DFT results

crystal, space group, theory, remark, enthalpy of mixing ΔH_mix from the P-3m1 end members Ti2C and Ta2C [meV atom⁻¹]
C4 Ta5 Ti3, "Cm, no. 8", optB88-vdW, doubtful: it includes the strain energy of another functional's geometry, -0.060